ordered Zr0.5Ti0.5Si in Pmn21, No. 31 / PET-OMat-S (machine-learned potential) / mean atomic volume: 16.4 Å³ per atom
BaPbZr2O6 in Pmm2, No. 25 / DFT-PBEsol / mean atomic volume: 14.6 Å³ per atom